compound  case  method  remark  Zr 3d5/2 core ionization energy (vacuum-level reference, calibrated using one measured peak) [eV]
hydroxylated monoclinic ZrO2(001), with 7.5 bridging OH per nm²  surface Zr atom (bonded to 6 O; 1.2 Å below the surface's top heavy atom; one of 4 alike)  HSE06 ΔSCF on r2SCAN+rVV10 geometries  its lab check passed, but had no case like this; its calibration, in a metal, may not carry over; less sure for a transition metal in a compound  186.63